compound & space group & case & functional & result \\
\hline
SrLiSn intermetallic & P6_3/mmc & +1.5% biaxial strain in (0001), no Poisson relaxation & GGA-PBEsol & mean distance to the nearest neighbour 3.130 Å; shortest distance from Li to its first shell of neighbours 2.977 Å; longest distance from Li to its first shell of neighbours 2.977 Å \\
Ni6SbTe2 & I4mm & applied [001]–[100] shear of +2.25% & GGA-PBEsol & mean distance to the nearest neighbour 2.511 Å; shortest distance from Te to its first shell of neighbours 2.456 Å; longest distance from Te to its first shell of neighbours 2.669 Å \\
LuAl3O6 & R3 & +1.6% uniaxial strain along [1-100], other dimensions held & GGA-PBE & mean distance to the nearest neighbour 1.922 Å; shortest distance from Al to its first shell of neighbours 1.872 Å; longest distance from Al to its first shell of neighbours 2.040 Å \\
Re3Co5 & Pmm2 & +2.4% biaxial strain in the (010) plane, other dimensions held & GGA-PBEsol & mean distance to the nearest neighbour 2.536 Å; shortest distance from Re to its first shell of neighbours 2.532 Å; longest distance from Re to its first shell of neighbours 2.847 Å \\
GaBP2 & R3m & -4.5% biaxial strain in the (0001) plane, other dimensions held & r²SCAN & mean distance to the nearest neighbour 2.029 Å; shortest distance from Ga to its first shell of neighbours 2.201 Å; longest distance from Ga to its first shell of neighbours 2.296 Å \\
PbMnCl2I2 & - & freestanding sheet, biaxially strained in plane by +1.2% & GGA-PBEsol & mean distance to the nearest neighbour 2.733 Å; height between the outermost atoms 3.795 Å; shortest distance from I to its first shell of neighbours 2.849 Å; longest distance from I to its first shell of neighbours 3.183 Å \\
copper bromide (CuBr) & F-43m & lattice fixed to that of CuCl & GGA-PBE & mean distance to the nearest neighbour 2.356 Å; mean distance from the Br site to its 4 nearest neighbours 2.356 Å \\
SrNb2C2 & P2/m & +2% biaxial strain in the (010) plane, other dimensions held & r²SCAN & mean distance to the nearest neighbour 2.248 Å; shortest distance from C to its first shell of neighbours 2.030 Å; longest distance from C to its first shell of neighbours 2.188 Å \\
Be3Cu intermetallic & C2/m & -3% biaxial strain in (010), no Poisson relaxation & LDA & mean distance to the nearest neighbour 2.147 Å; shortest distance from Cu to its first shell of neighbours 2.195 Å; longest distance from Cu to its first shell of neighbours 2.658 Å \\
tantalum cobalt germanide (TaCo6Ge6) & P6/mmm & uniaxial strain ∥ [1-100]: +2%, transverse dimensions constant & GGA-PBE & mean distance to the nearest neighbour 2.457 Å; shortest distance from Ta to its first shell of neighbours 2.597 Å; longest distance from Ta to its first shell of neighbours 3.195 Å \\
Hg3ZnSe2TeS & Pm & +2% biaxial strain in (001), no Poisson relaxation & GGA-PBEsol & mean distance to the nearest neighbour 2.582 Å; shortest distance from Te to its first shell of neighbours 2.765 Å; longest distance from Te to its first shell of neighbours 2.779 Å \\
PdCoOS & R3m & +2% biaxial strain in the (11-20) plane, other dimensions held & GGA-PBEsol & mean distance to the nearest neighbour 2.045 Å; shortest distance from O to its first shell of neighbours 2.015 Å; longest distance from O to its first shell of neighbours 2.038 Å \\
copper selenide (CuSe) & Cmcm & uniaxial strain ∥ [001]: +2.25%, transverse dimensions constant & r²SCAN & mean distance to the nearest neighbour 2.363 Å; shortest distance from Cu to its first shell of neighbours 2.285 Å; longest distance from Cu to its first shell of neighbours 2.505 Å \\
ordered SnS0.25Se1.75 & Pm & lattice fixed to that of Mo4SSe7 & PBE+D3(BJ) & mean distance to the nearest neighbour 2.580 Å; mean distance from the Sn site to its 6 nearest neighbours 2.843 Å \\
ordered Zr0.25Ti0.75O2 & Cm & -3% biaxial strain in (100), no Poisson relaxation & GGA-PBE & mean distance to the nearest neighbour 1.862 Å; shortest distance from O to its first shell of neighbours 1.737 Å; longest distance from O to its first shell of neighbours 2.157 Å \\
MnPtCo2 intermetallic & Cmm2 & lattice fixed to that of MnFeCo2 & GGA-PBE & mean distance to the nearest neighbour 2.381 Å; mean distance from the Pt site to its 8 nearest neighbours 2.503 Å \\
WMoTe4 & P-6m2 & -2.25% biaxial strain in the (0001) plane, other dimensions held & rev-vdW-DF2 & mean distance to the nearest neighbour 2.720 Å; shortest distance from Te to its first shell of neighbours 2.716 Å; longest distance from Te to its first shell of neighbours 2.723 Å \\
PdFe intermetallic & C2/m & lattice fixed to that of NiFe & GGA-PBEsol & mean distance to the nearest neighbour 2.403 Å; mean distance from the Pd site to its 12 nearest neighbours 2.492 Å \\
Sn2HfGeSi2N8 & Cm & +1.6% uniaxial strain along [001], other dimensions held & GGA-PBEsol & mean distance to the nearest neighbour 1.910 Å; shortest distance from Hf to its first shell of neighbours 2.090 Å; longest distance from Hf to its first shell of neighbours 2.255 Å \\
ordered GaP0.25As0.75 & I-42m & lattice fixed to that of In4PAs3 & GGA-PBE & mean distance to the nearest neighbour 2.624 Å; mean distance from the Ga site to its 4 nearest neighbours 2.655 Å \\
TaSi2C3 & P3m1 & +1% biaxial strain in the (0001) plane, other dimensions held & GGA-PBEsol & mean distance to the nearest neighbour 1.943 Å; shortest distance from Ta to its first shell of neighbours 2.047 Å; longest distance from Ta to its first shell of neighbours 2.157 Å \\
ordered PtS1.5Se0.5 & P3m1 & lattice fixed to that of Sn2S3Se & PBE+D3(BJ) & mean distance to the nearest neighbour 2.444 Å; mean distance from the Pt site to its 6 nearest neighbours 2.449 Å \\
SnSi5C6 & Cm & -3.6% biaxial strain in (001), no Poisson relaxation & r²SCAN & mean distance to the nearest neighbour 1.858 Å; shortest distance from Sn to its first shell of neighbours 2.028 Å; longest distance from Sn to its first shell of neighbours 2.091 Å \\
TaSTe & F-43m & on the lattice of ReSTe & GGA-PBE & mean distance to the nearest neighbour 2.558 Å; mean distance from the Ta site to its 3 nearest neighbours 2.419 Å \\